Calculated properties

We ran r2SCAN meta-GGA on InAs (space group F-43m) (in tension along [210], other stresses relaxed) and found that its distance between the In-As neighbours that the load stretches most (at 12.5% tensile strain) is 2.748 Å, its distance between the In-As neighbours that the load stretches most (at 15% tensile strain) is 2.776 Å, its distance between the In-As neighbours that the load stretches most (at 17.5% tensile strain) is 2.804 Å, its distance between the In-As neighbours that the load stretches most (at 20% tensile strain) is 2.833 Å, its distance between the In-As neighbours that the load stretches most (at 22.5% tensile strain) is 2.859 Å and its distance between the In-As neighbours that the load stretches most (at 24% tensile strain) is 2.875 Å.
We ran r2SCAN meta-GGA on ordered As-for-P substitution (1 per 8 P sites) in indium(III) phosphide (space group F-43m) (cell formula In8P7As, SG F-43m, charge 0, shear plane (111), shear direction [11-2], other σ_ij = 0) and found that its distance between the In-As neighbours that the load stretches most (at 38.5% shear strain) is 2.706 Å, its distance between the In-As neighbours that the load stretches most (at 42% shear strain) is 2.727 Å and its distance between the In-As neighbours that the load stretches most (at 45.5% shear strain) is 2.769 Å.